crystal  case  theory  remark  result
amorphous Si3N4 surface with 4.3 F/nm² and 4.3 NH/nm²  etch step (*N)3SiF + COF2(g) → (*N)2SiF2 + *N(COF) (COF2 breaking the Si-N back bond), cleavage of the 1.77 Å bond of the Si initially coordinated by F at 1.58 Å and N at 1.73, 1.77 and 1.80 Å, cell area 1.16 nm²  r²SCAN+rVV10  one patch of a glass that a learned potential made; one site of one small amorphous model; the surface is metastable, as it has a lower form  ZPE correction to the activation energy from the adsorbed state -0.03 eV; zero-point vibrational energy (ZPVE) contribution to the transition state energy relative to isolated reactants 0.02 eV; ZPE correction to the reactant adsorption energy 0.05 eV
adsorbate-free Si(001)-(2×1) strained biaxially by +3.0% in the surface plane  reaction C (second layer) + Si (top layer) → C (top layer) + Si (second layer) (direct exchange between the top two layers; the two bonded atoms swap places directly, with no adatom or vacancy to help), surface supercell of 2.51 nm²  r²SCAN+rVV10  a bare dimer is flat rather than buckled in some state; a structure isn't fully relaxed; its electronic state is in doubt; on this stretched face a flat dimer may be lower; the path was followed in a higher electronic state; the surface rearranged as it relaxed  zero-point correction to the activation barrier (from an intermediate) -0.01 eV
Si(100)-(2×1) passivated with one Cl per dimer atom (two per dimer)  etch step (*Si)2(*SiCl)GeCl → the surface without it + GeCl2(g) (GeCl2 leaving, with its neighbour's Cl; Ge in place of the reacting Si atom), cell area 1.18 nm²  r²SCAN+rVV10  the saddle covers only part of the step  zero-point-energy contribution to the activation barrier -0.06 eV
W(110) with 5.3 Cl per nm² on its terrace  etch step *WOCl + *Cl → WOCl2(g) (the W is an adatom, and takes Cl from the terrace), 1.13 nm² cell  r²SCAN+rVV10  -  zero-point-energy contribution to the activation barrier -0.02 eV
OH-functionalized amorphous InGaZnO4 (6.9 groups/nm²)  reaction O-H* + AlMe2(OiPr) → O-AlMe(OiPr)* + CH4 (first ligand exchange), simulation cell of area 1.16 nm²  r²SCAN+rVV10  one patch of a glass that a learned potential made; the saddle covers only part of the step  zero-point energy correction to the activation barrier from the adsorbed state -0.09 eV; ZPE contribution to the barrier height measured from the separated reactants -0.04 eV
clean tetragonal SrTiO3(001) with TiO2 as the outermost layer  etch step *OH + *OH → *O + H2O(g) (H2O forming from OH and a neighbouring OH; once the site has reacted with 2 HBr), cell area 1.21 nm²  r²SCAN+rVV10  the initial surface may have a lower form  zero-point-energy contribution to the activation barrier -0.08 eV; zero-point correction to the reaction energy to the separated products -0.10 eV
α-cristobalite SiO2(101) with 4.9 single silanols per nm²  etch step (*O)3Si(OH) + HF(g) + HF(g) → (*O)3SiF + HF(g) + H2O(g) (HF replacing OH, with a second HF as the proton's relay), 1.63 nm² cell  r²SCAN+rVV10  -  zero-point correction to the activation barrier from the adsorbed state -0.03 eV; ZPE correction to E_TS (referenced to separated reactants) 0.15 eV; ZPVE correction to the pre-reaction co-adsorption energy of both molecules 0.17 eV; change in zero-point energy from the separated reactants to the separated products 0.01 eV
non-crystalline HfO2 with an adsorbate-free surface  reaction HfCl4 → HfCl3* + Cl* (dissociative adsorption), simulation cell of area 1.19 nm²  r²SCAN+rVV10  one patch of a glass that a learned potential made  zero-point energy correction to the activation barrier from the adsorbed state 0.00 eV; ZPE contribution to the barrier height measured from the separated reactants 0.03 eV; zero-point correction to the reaction energy (from the separated reactants to the product) 0.03 eV
clean Si0.25Ge0.75(001)-2×1, strained to the lattice of Si (−3.0%)  reaction AsH3(g) → AsH2* + H* (dissociative adsorption) at the two atoms of one dimer (bare Si and bare Si), 2.36 nm² cell  r²SCAN+rVV10  one random arrangement of the alloy  zero-point energy correction to the activation energy from the adsorbed state -0.09 eV; zero-point vibrational energy (ZPVE) correction to the TS energy, relative to the separated reactants -0.01 eV; zero-point energy correction to the adsorption energy before reaction 0.07 eV; change in the product's energy relative to the separated reactants on including ZPE 0.06 eV
fluorinated wurtzite ZnO(10-10), with 11.9 F per nm²  ligand transfer F* + SnCl4 → Cl* + SnFCl3, which hands Cl to a top Zn atom (originally bonded to 4 F and 1 O), 1.34 nm² cell  r²SCAN+rVV10  the surface is metastable, as it has a lower form  zero-point correction to the activation barrier from the adsorbed state 0.00 eV; ZPE correction to E_TS (referenced to separated reactants) 0.02 eV; zero-point correction to the adsorption energy before reaction 0.03 eV; change in zero-point energy from the separated reactants to the separated products 0.00 eV
hydroxyl-covered α-Al2O3(0001) surface bearing 15.3 bridging OH groups nm⁻²  reaction O-AlMe2* + O3 → O-AlMe(OOOMe)* (oxidant's insertion; following O-H* + AlMe3 → O-AlMe2* + CH4; the grafted Al is bonded to one O and one OH of the surface), surface supercell of 1.37 nm²  r²SCAN+rVV10  its electronic state is in doubt; the surface has already gained unpaired spins  zero-point energy correction to the activation energy from the adsorbed state 0.01 eV; zero-point energy correction to the adsorption energy before reaction 0.00 eV
otherwise H-passivated Ge(001)-2×1 surface  reaction SiH3* → SiH* + H2(g) (elimination from an adsorbed fragment; the group's H leaves with one of its own H atoms) at the two atoms of one dimer (Ge-SiH3 and Ge-H), surface supercell of 2.56 nm²  r²SCAN+rVV10  -  ZPE contribution to the activation energy -0.11 eV; zero-point energy correction to the reaction energy to the separated products -0.16 eV
clean AlN(10-10) surface  reaction Sc (adatom) + Al (top layer) → Sc (top layer) + Al (adatom) (an adatom's exchange into the top layer), surface supercell of 1.23 nm²  r²SCAN+rVV10  -  ZPE contribution to the activation energy -0.05 eV; change in zero-point energy on reaction 0.00 eV
Ru(0001) clean surface  reaction Ni(CO)4 → Ni(CO)3* + CO* (dissociative adsorption), surface supercell of 1.01 nm²  r²SCAN+rVV10  other bonds change too  zero-point vibrational correction to E_a, from the start of the path -0.01 eV; zero-point vibrational energy (ZPVE) correction to the TS energy, relative to the separated reactants -0.03 eV; change in the product's energy relative to the separated reactants on including ZPE -0.02 eV
otherwise H-covered Si(001)-2×1  reaction SiCl3* + H* → SiCl2* + HCl(g) (elimination from an adsorbed fragment; the group's Cl leaves with the other site's H, and its Si atom bonds to that site) at the two atoms of one dimer (Ge-SiCl3 and Ge-H), 2.36 nm² cell  r²SCAN+rVV10  -  ZPE contribution to the activation energy -0.06 eV; zero-point energy correction to the reaction energy to the separated products -0.06 eV
clean AlN(10-10) surface  reaction Zn (adatom) + Al (top layer) → Zn (top layer) + Al (adatom) (an adatom's exchange into the top layer), surface supercell of 1.23 nm²  r²SCAN+rVV10  -  ZPE contribution to the activation energy -0.04 eV; change in zero-point energy on reaction -0.01 eV